DFT results

Q: What does DFT-PBEsol give for tetragonal Li2AgPS4 in I-42m (strained +6.75% in shear between [100] and [001])?
A: The lowest zone-center optical phonon frequency (negative if imaginary) is 50.66 1/cm.